{"formula": "low-density amorphous InGaZnO4 (4.75 g/cm³)", "case": "H atom (of a hydroxyl; nearest O at 0.982 and 1.92 Å; its O has Zn at 2.02 Å (which has 4 O), In at 2.09 Å (5 O)) at interstitial H (charge -1; as a hydroxyl; nearest metals Zn at 2.4 Å, In at 2.6 Å, In at 2.6 Å, In at 2.9 Å and Zn at 3.2 Å)", "xc": "r2SCAN", "remark": "such values missed their lab check, which had only other elements; a learned potential made the glass; it may ionize in a larger cell; metals trap two of the electrons, and in HSE06 such forms are almost never as stable as charge +1", "²H quadrupole coupling C_Q (eQV_zz/h) [MHz]": 0.242, "η (EFG)": 0.04}
{"formula": "amorphous SiO2 after drying, with 1.4 free OH/nm² and exposed, strained Si centers", "case": "O atom (in C3H5O2; bonded to C, and to Si of the surface) of reacted EtCOOH (split into C3H5O2 (on Si) and H (on O)), adsorption density 0.69 nm⁻²", "xc": "r2SCAN ΔSCF on r2SCAN+rVV10 geometries", "remark": "not checked against measurements; one small patch, and a learned potential made the glass; the surface is metastable, as it has a lower form; other products may be lower", "core-level O 1s binding-energy shift (relative to O bonded to C in gaseous EtCOOH) [eV]": 1.02, "initial-state part of the O 1s shift (relative to O bonded to C in gaseous EtCOOH) [eV]": 2.01, "final-state (screening) part of the O 1s shift (relative to O bonded to C in gaseous EtCOOH) [eV]": -0.99}